Computed values

1. monoclinic Na(H2SeO3)(HSeO3) (Pc): r2SCAN shifted to the HSE06 gap refractive index for 589 nm light polarised parallel to the b-axis 1.64, refractive index for 589 nm light polarised at an angle of 3° to the a-axis 1.75, refractive index at 589 nm for light polarized nearly perpendicular to the ab plane 1.79
2. Pt3Ag2 (P-3m1): r²SCAN density of states at the Fermi level with spin-orbit coupling 0.61 per eV per atom
3. orthorhombic C6H5IO (P212121): r2SCAN+rVV10 electron DOS effective mass 6.8 m_e, 300 K effective density of conduction-band states NC 4.5e+20 cm⁻³, ΔE to next CB 0.00 eV, hole effective mass 4.1 m_e, DOS effective mass m*_DOS (holes) 7.0 m_e, effective valence band density of states (300 K) 4.6e+20 cm⁻³
4. Sr2MgPt4Si3 (P-4m2): r²SCAN intraband plasma frequency 4.27 eV, vF,rms 4.88 ×10⁵ m/s, bulk resistivity × electron mean free path 14.4 ×10⁻¹⁶ Ω m², smallest principal plasma frequency 3.37 eV, maximum Drude plasma frequency 4.66 eV, resistivity–mean free path product along the best axis 12.3 ×10⁻¹⁶ Ω m²
5. Sc2FeGeSi (C2/m): r²SCAN cell volume per atom 17.1 A^3/atom
6. monoclinic Sc4CoTe (P21/m): r²SCAN E_f -0.51 eV/atom
7. DyNiGe (Pnma): r²SCAN (remark: metallic, and in good metals electrons carry most of the heat) electronic thermal conductivity from the Wiedemann–Franz law at 300 K 17 W m-1 K-1, K/μ 1.80, longitudinal acoustic velocity 4.63 km/s, transverse elastic wave velocity vt 2.61 km/s, Debye velocity 2.91 km/s, Debye temperature θD 334 K, theoretical minimum κL 0.81 W m-1 K-1
8. orthorhombic Ti3IrN (Imma): r²SCAN interband ε2 averaged over 800–2500 nm 35
9. trigonal Sc2O (P-3m1): r²SCAN (remark: metallic, and in good metals electrons carry most of the heat) electronic thermal conductivity from the Wiedemann–Franz law at 300 K 13 W m-1 K-1, K/μ 1.48, longitudinal acoustic velocity 7.46 km/s, transverse elastic wave velocity vt 4.44 km/s, Debye velocity 4.92 km/s, Debye temperature θD 588 K, theoretical minimum κL 1.5 W m-1 K-1
10. PdTeSe (Pmn21): r²SCAN 4d orbital population per Pd atom (occupied states) 9.1, palladium 4d band centre (filled states only, Fermi level at zero) -3.45 eV, 5s orbital population per Te atom (occupied states) 1.9, tellurium 5s band centre (filled states only, Fermi level at zero) -12.08 eV, 5p orbital population per Te atom (occupied states) 3.9, tellurium 5p band centre (filled states only, Fermi level at zero) -4.19 eV
11. monoclinic Sr2PdPt (P21/m): r²SCAN compression modulus 49 GPa
12. tetragonal Ca5Ni2Sb (I4/mcm): r²SCAN reflectance at 450 nm 37 %, reflectance at 550 nm 39 %, reflectance at 633 nm 44 %, reflectance at 650 nm 43 %